compound; symmetry; case; theory; remark; result
intermetallic PtPd₃Ni₄; I4/mmm, No. 139; (100) slab, thickness t = 5.7 Å; DFT (PBEsol); -; surface energy σ 2.2 J m⁻²
intermetallic Hf₅VNb₂Co₄; I4/mmm, No. 139; -; DFT (r2SCAN); doubtful; V/N 17 Å³/atom
intermetallic ZrMnGa₅; P4/mmm, No. 123; Ga-site Pb (Pb_Ga) (12-fold site), 1/20 substitution; DFT (PBEsol); doubtful; total magnetic moment per cell 2.914 Bohr magnetons
1T-NbS2; P-3m1; Se substituting for S, 2.78% Se; r2SCAN+D3(BJ)-ATM; -; electronic density of states near the Fermi level (within about 0.4 eV) 0.491 states/eV per atom
intermetallic Sc₄AgCu; P4/mmm, No. 123; Cu-site Cd (Cd_Cu), 1/4 substitution; hybrid DFT (HSE06); -; "electronic density of states near the Fermi level (within about 0.4 eV) 0.725 states/eV per atom; spin polarisation in the vicinity of the Fermi level 4.73 %; maximum site-projected spin moment 0.528 Bohr magnetons"
Ca2TaPt3Ge4; C222; Al substituting for Ge (site 3 of 3), 1 in 12; DFT (r2SCAN); -; ΔE_sub 0.6 eV
Be₂HgZn₃Te₆ (beryllium mercury zinc telluride); Cm, No. 8; Te-site Cl (Cl_Te) (site 6 of 6), 1/18 substitution; hybrid DFT (HSE06); -; "theoretical width of the largest electronic gap close to EF 1.449 eV; theoretical electronic gap between occupied and empty levels 0.000 eV"
MgZnO2; Pmc21; N substituting for O (next to 3 Mg and 1 Zn), 1 in 16; DFT (LDA); doubtful: it includes the strain energy of another functional's geometry; ΔE_sub 5.6 eV
SnGeTe₂; Fdd2, No. 43; (100) slab, thickness t = 19.4 Å; DFT (r2SCAN); -; theoretical energy gap 0.4 eV
La6Co2Pd; P-31m; (11-20) surface, 10.4 Å film; hybrid DFT (HSE06); -; theoretical energy gap 0.0 eV
intermetallic Co₃CuSn₆; P3m1, No. 156; -; MACE-MPA-0 (machine-learned potential); -; "Voigt–Reuss–Hill shear modulus 38.02 GPa; E_Hill 100.2 GPa; maximum zone-centre vibrational frequency of the computational cell 195.9 cm-1; mixing enthalpy with respect to P63/mmc Cu₂Sn₃ and P63/mmc Co₂Sn₃ -14.79 meV atom⁻¹; νH 0.318; aggregate compressional wave velocity VP 4.163 km/s"
LiRh₄GaO₈ (lithium rhodium gallium oxide); F4̄3m, No. 216; neutral Rh on the Ga site (Rh_Ga), 56-atom host supercell; rev-vdW-DF2; -; "total magnetic moment per cell 2 Bohr magnetons; maximum site-projected spin moment 1.430 Bohr magnetons"
intermetallic OsAl; -; (110)-oriented slab, ~11 Å thick; hybrid DFT (HSE06); -; theoretical energy gap 0.0 eV
intermetallic Y₃ZnAl₂; P3̄m1, No. 164; -; DFT (PBEsol); -; formation enthalpy -0.4 eV per atom
ZrMnGe; Pnma; -; PET-OMat-S (machine-learned potential); -; V/N 16 Å³/atom
ZrCoBC; P4/nmm; (100) surface, 6.7 Å film; SevenNet-0 (machine-learned potential); -; surface energy σ 2.3 J m⁻²
FePt3; P4/mmm; Sn substituting for Pt (site 2 of 2), 1 in 24; DFT (r2SCAN); -; "length of lattice vector a 3.924 Å; c-axis length 3.846 Å; average distance from the impurity site to the 12 nearest atoms 2.792 Å; volume change per atom 1.048 %"
MoSSe; Pmma, No. 51; 2D sheet, 1L; DFT (LDA); doubtful: it includes the strain energy of another functional's geometry; formation enthalpy -0.9 eV per atom
Mn₄PSbAs₂; Cm, No. 8; -; MACE-MPA-0 (machine-learned potential); -; formation enthalpy -0.3 eV per atom
Ga₃Al₂N₂P₃; I4̄m2, No. 119; neutral Li interstitial defect (Liᵢ), 50 atoms per supercell, pure elements as reference; PET-MAD-S 1.6 (machine-learned potential); -; defect formation energy -0.6 eV
intermetallic Au₂SnBi; Pmmn, No. 59; (100) slab, thickness t = 4.4 Å; hybrid DFT (HSE06); -; theoretical energy gap 0.0 eV
Ga₃Al₂PAs₄; Cm, No. 8; (010) slab, thickness t = 8.0 Å; DFT (PBEsol); -; EA 4.2 eV
intermetallic Ag₂In₅Sn; Cm, No. 8; (010) slab, thickness t = 4.8 Å; optB88-vdW; -; work function φ 4.2 eV
Ge₂Sb₄S₃Te₅; Cm, No. 8; S-site P (P_S) (site 1 of 3), 1/9 substitution; DFT (r2SCAN); -; theoretical electronic gap between occupied and empty levels 0.000 eV
Ba4GaTaO8; Cmmm; -; DFT (PBEsol); -; "Voigt–Reuss–Hill shear modulus 50.23 GPa; E_Hill 130.8 GPa; νH 0.302"
La₆In₂Sb (lanthanum indium antimonide); P6̄2m, No. 189; (101̄0) slab, thickness t = 7.5 Å; DFT (r2SCAN); -; surface energy σ 0.9 J m⁻²
Pt₂PdGe₄ (platinum palladium germanide); R3̄m, No. 166; (112̄0) slab, thickness t = 9.9 Å; DFT (r2SCAN); -; "mean nearest-neighbor separation 2.487 Å; height difference between the highest and lowest nuclei in the film 8.369 Å; shortest interatomic contact 2.410 Å"
intermetallic Au₂Ag₂SnBi; I4mm, No. 107; -; r2SCAN+SOC; -; electronic density of states near the Fermi level (within about 0.4 eV) 0.333 states/eV per atom
Pd₂NiPt₃Si₄ (palladium nickel platinum silicide); Amm2, No. 38; -; DFT (r2SCAN); -; formation enthalpy -0.5 eV per atom
intermetallic Mg₂NiCu₃; R3̄m, No. 166; Mg-site Zn (Zn_Mg), 1/8 substitution; BLYP; -; electronic density of states near the Fermi level (within about 0.4 eV) 0.377 states/eV per atom
intermetallic PuNiGa; P31m, No. 157; Pu-site Ta (Ta_Pu), 1/9 substitution; rVV10; not the ground state; "electronic density of states near the Fermi level (within about 0.4 eV) 1.799 states/eV per atom; spin polarisation in the vicinity of the Fermi level 68.80 %; total magnetic moment per cell 38.93 Bohr magnetons; maximum site-projected spin moment 4.930 Bohr magnetons"
intermetallic HfPdCuGa; F4̄3m, No. 216; -; PET-OMAD-S (machine-learned potential); without LO-TO splitting; highest optical phonon frequency at Γ 162 cm-1